DFT results

Crystal & System & Theory & Remark & Result \\
\hline
Si0.5Ge0.5(100)-(2×1), with one H on each dimer atom & etch step (*Ge)2(*GeH)SiF + HF(g) → (*Ge)(*GeH)SiF2 + *GeH (HF breaking the Si-Ge back bond), at the Si that starts bonded to F at 1.61, Ge at 2.38, Ge at 2.39 and Ge at 2.45 Å, whose 2.39 Å bond breaks, 1.22 nm² cell & r²SCAN+rVV10 & one random arrangement of the alloy & ΔZPE‡ (relative to the adsorbed state) -0.10 eV; zero-point energy correction to the TS energy with respect to the isolated reactants -0.04 eV; ΔE_ZPE of adsorption into the pre-reaction state 0.06 eV; ZPE correction to the reaction energy (separated reactants → product) 0.01 eV \\
otherwise H-covered 4H-SiC(0001̄) & reaction SiCl4(g) → SiCl3* + Cl* (dissociative adsorption) at two neighbouring top atoms (bare C and bare C), 0.98 nm² supercell & r²SCAN+rVV10 & - & ΔZPE‡ (transition state minus adsorbed state) -0.03 eV; ZPE correction to the transition state energy, referenced to the separated reactants -0.02 eV; ZPE(adsorbed state before reaction) − ZPE(separated reactants) 0.01 eV; zero-point energy correction to the reaction energy from the separated reactants to the product 0.04 eV \\
hydroxyl-terminated α-Al₂O₃(0001), 15.3 bridging OH per nm² & reaction OH* + EtSH → SEt* + H2O (surface group's replacement), 1.37 nm² supercell & r²SCAN+rVV10 & - & ΔZPE‡ (transition state minus adsorbed state) 0.02 eV; ZPE correction to the transition state energy, referenced to the separated reactants 0.04 eV; ZPE(adsorbed state before reaction) − ZPE(separated reactants) 0.01 eV \\
Si₃N₄ (amorphous, surface F: 4.3 nm⁻², surface NH: 4.3 nm⁻²) & etch step (*N)3SiF + HF(g) → (*N)2SiF2 + *NH (HF breaking the Si-N back bond), cleavage of the 1.80 Å bond of the Si initially coordinated by F at 1.58 Å and N at 1.73, 1.77 and 1.80 Å, cell area 1.16 nm² & r²SCAN+rVV10 & one patch of a glass that a learned potential made; one site of one small amorphous model; the surface is metastable, as it has a lower form & ΔZPE‡ (relative to the adsorbed state) -0.07 eV; zero-point energy correction to the TS energy with respect to the isolated reactants 0.01 eV; ΔE_ZPE of adsorption into the pre-reaction state 0.07 eV \\